Computed values

R3m InGaZnO4 with 11.1% of the In atoms replaced by V (1.4×10²¹ cm⁻³), Ga and Zn on separate crystal planes, periodically arranged neutral dopants, cell fixed to the undoped r2SCAN one, site point group m, spin-orbit interaction omitted; TASK on r2SCAN geometries (remark: not checked against measurements; another form is close in energy, and other methods may prefer it; the relaxation didn't fully converge); band center of the lowest majority-spin V d-derived CB state above the valence-band maximum: 4.31 eV; bottom of the lowest majority-spin V d level in the conduction band, above the valence band edge: 4.25 eV; top of the lowest spin-majority V d-derived band in the CB, measured from the VBM: 4.36 eV; occupation of the lowest majority-spin V d state in the CB: 0.0 %; share on V of the lowest majority-spin V d level in the conduction band: 72 %